First-principles data

r²SCAN+rVV10 run on Se9S (P3_121) finished: total magnetic moment per atom = 0.0 μB/atom
r²SCANh run on PbTiMoO6 (P3) finished: total magnetic moment per atom = 0.0 μB/atom